Calculated properties

DFT-PBEsol gives a (10-10)-cut slab of Sc-Ir-In compound Sc3Ir2In3 (thickness t ≈ 13 Å (ordered-cell indices)) a WF of 3.54 eV.